Computed values

| crystal | symmetry | method | average high-frequency dielectric constant | static refractive index n(0) averaged over directions |
|---|---|---|---|---|
| Fr2Rb3KH6 | Cm | DFT (r2SCAN) | 2.853 | 1.689 |